{"compound": "β-Si3N4", "system": "C(Si), charge -2, C relaxed off the site, no free-carrier scattering, 1e20 defects/cm³", "method": "r²SCAN + T-matrix and Boltzmann transport", "remark": "this method missed its lab check on dopants that give free carriers; the defect's scattering is probably a little low; this method makes the pure crystal's conductivity far too high", "mean phonon-defect scattering rate from the force-constant change alone (2 THz) [ns⁻¹]": 0.44, "mean phonon-defect scattering rate from the force-constant change alone (3 THz) [ns⁻¹]": 4.1, "mean phonon-defect scattering rate from the force-constant change alone (4 THz) [ns⁻¹]": 8.4, "mean phonon-defect scattering rate from the force-constant change alone (6 THz) [ns⁻¹]": 100, "mean phonon-defect scattering rate from the force-constant change alone (8 THz) [ns⁻¹]": 130, "mean phonon-defect scattering rate from the force-constant change alone (12 THz) [ns⁻¹]": 140}
{"compound": "diamond cubic Si", "space_group": "Fd-3m", "system": "interstitial K, charge +1, no free-carrier scattering, 1e20 defects/cm³", "method": "HSE06 (partly with r²SCAN force constants) + T-matrix and Boltzmann transport", "remark": "the same calculation in r2SCAN missed its lab check on dopants that give free carriers", "mean phonon-defect scattering rate from the force-constant change alone (1 THz) [ns⁻¹]": 0.044, "mean phonon-defect scattering rate from the force-constant change alone (1.5 THz) [ns⁻¹]": 0.23, "mean phonon-defect scattering rate from the force-constant change alone (2 THz) [ns⁻¹]": 0.77, "mean phonon-defect scattering rate from the force-constant change alone (3 THz) [ns⁻¹]": 5.9, "mean phonon-defect scattering rate from the force-constant change alone (4 THz) [ns⁻¹]": 67, "mean phonon-defect scattering rate from the force-constant change alone (6 THz) [ns⁻¹]": 190}
{"compound": "C", "space_group": "Fd-3m, cubic", "system": "F(C), charge +1, no free-carrier scattering, 1e20 defects/cm³", "method": "HSE06 (partly with r²SCAN force constants) + T-matrix and Boltzmann transport", "remark": "the same calculation in r2SCAN missed its lab check on dopants that give free carriers; from a small supercell, whose images affect the defect strongly", "mean phonon-defect scattering rate from the force-constant change alone (4 THz) [ns⁻¹]": 0.71, "mean phonon-defect scattering rate from the force-constant change alone (6 THz) [ns⁻¹]": 5.0, "mean phonon-defect scattering rate from the force-constant change alone (8 THz) [ns⁻¹]": 31, "mean phonon-defect scattering rate from the force-constant change alone (12 THz) [ns⁻¹]": 220, "mean phonon-defect scattering rate from the force-constant change alone (16 THz) [ns⁻¹]": 120, "mean phonon-defect scattering rate from the force-constant change alone (24 THz) [ns⁻¹]": 120}
{"compound": "bromellite (BeO)", "system": "In(Be), charge +1, no free-carrier scattering, 1e20 defects/cm³", "method": "r²SCAN + T-matrix and Boltzmann transport", "remark": "this method missed its lab check on dopants that give free carriers; the defect's scattering is probably a little low", "mean phonon-defect scattering rate from the force-constant change alone (3 THz) [ns⁻¹]": 1.4, "mean phonon-defect scattering rate from the force-constant change alone (4 THz) [ns⁻¹]": 5.9, "mean phonon-defect scattering rate from the force-constant change alone (6 THz) [ns⁻¹]": 70, "mean phonon-defect scattering rate from the force-constant change alone (8 THz) [ns⁻¹]": 220, "mean phonon-defect scattering rate from the force-constant change alone (12 THz) [ns⁻¹]": 96, "mean phonon-defect scattering rate from the force-constant change alone (16 THz) [ns⁻¹]": 82}
{"compound": "zinc-blende InP", "system": "N(P), neutral, 1e20 defects/cm³", "method": "PBEsol (partly with r²SCAN force constants) + T-matrix and Boltzmann transport", "remark": "the same calculation in r2SCAN missed its lab check", "mean phonon-defect scattering rate from the force-constant change alone (0.5 THz) [ns⁻¹]": 0.0071, "mean phonon-defect scattering rate from the force-constant change alone (1 THz) [ns⁻¹]": 0.31, "mean phonon-defect scattering rate from the force-constant change alone (1.5 THz) [ns⁻¹]": 5.9, "mean phonon-defect scattering rate from the force-constant change alone (2 THz) [ns⁻¹]": 49, "mean phonon-defect scattering rate from the force-constant change alone (3 THz) [ns⁻¹]": 22}
{"compound": "zinc-blende GeSi", "space_group": "F-43m, cubic", "system": "Fe(Ge), ordered model, charge -1, 1 unpaired electron, no free-carrier scattering, 1e20 defects/cm³", "method": "HSE06 (partly with r²SCAN force constants) + T-matrix and Boltzmann transport", "remark": "the same calculation in r2SCAN missed its lab check on dopants that give free carriers; leaves out scattering by the defect's spin or reorientation; rough, as its electronic state depends on the k-points; the real, disordered material conducts heat much less well", "mean phonon-defect scattering rate from the force-constant change alone (0.5 THz) [ns⁻¹]": 0.79, "mean phonon-defect scattering rate from the force-constant change alone (1 THz) [ns⁻¹]": 40, "mean phonon-defect scattering rate from the force-constant change alone (1.5 THz) [ns⁻¹]": 460, "mean phonon-defect scattering rate from the force-constant change alone (2 THz) [ns⁻¹]": 78, "mean phonon-defect scattering rate from the force-constant change alone (3 THz) [ns⁻¹]": 72, "mean phonon-defect scattering rate from the force-constant change alone (4 THz) [ns⁻¹]": 65}
{"compound": "4H-SiC", "space_group": "P63mc", "system": "Ba on Si's site, 4H polytype, quasi-cubic (k) Si site, charge -2, no free-carrier scattering, 1e20 defects/cm³", "method": "HSE06 (partly with r²SCAN force constants) + T-matrix and Boltzmann transport", "remark": "the same calculation in r2SCAN missed its lab check on dopants that give free carriers; the defect's scattering is probably a little low; from a small supercell, whose images affect the defect strongly", "mean phonon-defect scattering rate from the force-constant change alone (2 THz) [ns⁻¹]": 0.75, "mean phonon-defect scattering rate from the force-constant change alone (3 THz) [ns⁻¹]": 4.6, "mean phonon-defect scattering rate from the force-constant change alone (4 THz) [ns⁻¹]": 32, "mean phonon-defect scattering rate from the force-constant change alone (6 THz) [ns⁻¹]": 290, "mean phonon-defect scattering rate from the force-constant change alone (8 THz) [ns⁻¹]": 160, "mean phonon-defect scattering rate from the force-constant change alone (12 THz) [ns⁻¹]": 98}
{"compound": "beta-Ga2O3", "space_group": "C2/m", "system": "interstitial F, charge -1, no free-carrier scattering, 1e20 defects/cm³", "method": "HSE06 (partly with r²SCAN force constants) + T-matrix and Boltzmann transport", "remark": "the same calculation in r2SCAN missed its lab check on dopants that give free carriers; the defect's scattering is probably a little low; the longest shear waves are probably too slow", "mean phonon-defect scattering rate from the force-constant change alone (1 THz) [ns⁻¹]": 0.24}
{"compound": "wurtzite AlN", "space_group": "P63mc, hexagonal", "system": "W(Al), charge +3, no free-carrier scattering, 1e20 defects/cm³", "method": "PBEsol (partly with r²SCAN force constants) + T-matrix and Boltzmann transport", "remark": "the same calculation in r2SCAN missed its lab check on dopants that give free carriers; the defect's scattering is probably a little low", "mean phonon-defect scattering rate from the force-constant change alone (2 THz) [ns⁻¹]": 0.64, "mean phonon-defect scattering rate from the force-constant change alone (3 THz) [ns⁻¹]": 3.3, "mean phonon-defect scattering rate from the force-constant change alone (4 THz) [ns⁻¹]": 10, "mean phonon-defect scattering rate from the force-constant change alone (6 THz) [ns⁻¹]": 54, "mean phonon-defect scattering rate from the force-constant change alone (8 THz) [ns⁻¹]": 100, "mean phonon-defect scattering rate from the force-constant change alone (12 THz) [ns⁻¹]": 160}
{"compound": "zincite (ZnO)", "system": "Er(Zn), charge +1, no free-carrier scattering, 1e20 defects/cm³", "method": "r²SCAN + T-matrix and Boltzmann transport", "remark": "this method missed its lab check on dopants that give free carriers; the defect's scattering is probably a little low; the longest shear waves are probably too slow", "mean phonon-defect scattering rate from the force-constant change alone (0.5 THz) [ns⁻¹]": 0.65, "mean phonon-defect scattering rate from the force-constant change alone (1 THz) [ns⁻¹]": 9.3}
{"compound": "cubic BAs", "space_group": "F-43m", "system": "Ga on B's site, neutral, 1e20 defects/cm³", "method": "r²SCAN + T-matrix and Boltzmann transport", "remark": "this method missed its lab check", "mean phonon-defect scattering rate from the force-constant change alone (1.5 THz) [ns⁻¹]": 0.075, "mean phonon-defect scattering rate from the force-constant change alone (2 THz) [ns⁻¹]": 0.26, "mean phonon-defect scattering rate from the force-constant change alone (3 THz) [ns⁻¹]": 1.9, "mean phonon-defect scattering rate from the force-constant change alone (4 THz) [ns⁻¹]": 21, "mean phonon-defect scattering rate from the force-constant change alone (6 THz) [ns⁻¹]": 46, "mean phonon-defect scattering rate from the force-constant change alone (8 THz) [ns⁻¹]": 19}
{"compound": "cubic BN", "system": "Ge(B), charge +1, no free-carrier scattering, 1e20 defects/cm³", "method": "PBEsol (partly with r²SCAN force constants) + T-matrix and Boltzmann transport", "remark": "the same calculation in r2SCAN missed its lab check on dopants that give free carriers; the defect's scattering is probably a little low; from a small supercell, whose images affect the defect strongly", "mean phonon-defect scattering rate from the force-constant change alone (3 THz) [ns⁻¹]": 0.034, "mean phonon-defect scattering rate from the force-constant change alone (4 THz) [ns⁻¹]": 0.12, "mean phonon-defect scattering rate from the force-constant change alone (6 THz) [ns⁻¹]": 0.72, "mean phonon-defect scattering rate from the force-constant change alone (8 THz) [ns⁻¹]": 3.0, "mean phonon-defect scattering rate from the force-constant change alone (12 THz) [ns⁻¹]": 34, "mean phonon-defect scattering rate from the force-constant change alone (16 THz) [ns⁻¹]": 77}
{"compound": "ZnInGaO4", "space_group": "R3m, rhombohedral", "system": "B(Ga), ordered model, neutral, 1e20 defects/cm³", "method": "r²SCAN + T-matrix and Boltzmann transport", "remark": "this method missed its lab check; the real, disordered material conducts heat much less well", "mean phonon-defect scattering rate from the force-constant change alone (0.5 THz) [ns⁻¹]": 0.020, "mean phonon-defect scattering rate from the force-constant change alone (1 THz) [ns⁻¹]": 0.25, "mean phonon-defect scattering rate from the force-constant change alone (1.5 THz) [ns⁻¹]": 1.4, "mean phonon-defect scattering rate from the force-constant change alone (2 THz) [ns⁻¹]": 8.1, "mean phonon-defect scattering rate from the force-constant change alone (3 THz) [ns⁻¹]": 57, "mean phonon-defect scattering rate from the force-constant change alone (4 THz) [ns⁻¹]": 75}
{"compound": "monoclinic HfO2", "system": "As(Hf), charge -1, no free-carrier scattering, 1e20 defects/cm³", "method": "HSE06 (partly with r²SCAN force constants) + T-matrix and Boltzmann transport", "remark": "the same calculation in r2SCAN missed its lab check on dopants that give free carriers; the defect's scattering is probably a little low; the host's anharmonic force constants fit less well than usual", "mean phonon-defect scattering rate from the force-constant change alone (1.5 THz) [ns⁻¹]": 1.5, "mean phonon-defect scattering rate from the force-constant change alone (2 THz) [ns⁻¹]": 6.8, "mean phonon-defect scattering rate from the force-constant change alone (3 THz) [ns⁻¹]": 49, "mean phonon-defect scattering rate from the force-constant change alone (4 THz) [ns⁻¹]": 52, "mean phonon-defect scattering rate from the force-constant change alone (6 THz) [ns⁻¹]": 55, "mean phonon-defect scattering rate from the force-constant change alone (8 THz) [ns⁻¹]": 73}
{"compound": "zinc-blende AlAs", "system": "P(Al), charge +2, no free-carrier scattering, 1e20 defects/cm³", "method": "r²SCAN + T-matrix and Boltzmann transport", "remark": "this method missed its lab check on dopants that give free carriers; the defect's scattering is probably a little low", "mean phonon-defect scattering rate from the force-constant change alone (0.5 THz) [ns⁻¹]": 0.0031, "mean phonon-defect scattering rate from the force-constant change alone (1 THz) [ns⁻¹]": 0.078, "mean phonon-defect scattering rate from the force-constant change alone (1.5 THz) [ns⁻¹]": 0.54, "mean phonon-defect scattering rate from the force-constant change alone (2 THz) [ns⁻¹]": 3.8, "mean phonon-defect scattering rate from the force-constant change alone (3 THz) [ns⁻¹]": 44, "mean phonon-defect scattering rate from the force-constant change alone (4 THz) [ns⁻¹]": 27}
{"compound": "zinc-blende GaAs", "space_group": "F-43m", "system": "B on Ga's site, neutral, 1e20 defects/cm³", "method": "r²SCAN + T-matrix and Boltzmann transport", "remark": "this method missed its lab check", "mean phonon-defect scattering rate from the force-constant change alone (0.5 THz) [ns⁻¹]": 0.0079, "mean phonon-defect scattering rate from the force-constant change alone (1 THz) [ns⁻¹]": 0.15, "mean phonon-defect scattering rate from the force-constant change alone (1.5 THz) [ns⁻¹]": 1.4, "mean phonon-defect scattering rate from the force-constant change alone (2 THz) [ns⁻¹]": 12, "mean phonon-defect scattering rate from the force-constant change alone (3 THz) [ns⁻¹]": 57, "mean phonon-defect scattering rate from the force-constant change alone (4 THz) [ns⁻¹]": 4.3}